Q: What does transition-state theory on rev-vdW-DF2//r2SCAN+rVV10 (no better than guessing on published processes) give for the initial uptake of bis(tert-butylimido)bis(dimethylamido)molybdenum after the inhibitor acetic acid (100 Pa; a layer with a one-molecule gap in each cell wherever it stays) on W(110) (bare) against a-Si₃N₄ terminated by NH₂ at 4.3 per nm² and NH at 4.3 per nm² (partial pressure of the precursor: 10 Pa) (remark: this method missed its lab check on sticking probabilities; first steps on ideal surfaces, not a film's selectivity; one patch of a glass that a learned potential made; the slab has a lower form; this approach missed its lab check on selectivity; uptake on Si3N4 is rough; uptake on W(110) is rough)?
A: The log10 of the uptake rate on W(110) over that on Si3N4 (150 °C) is -39.2, the log10 of the uptake rate on W(110) over that on Si3N4 (250 °C) is -31.7 and the log10 of the uptake rate on W(110) over that on Si3N4 (350 °C) is -26.6.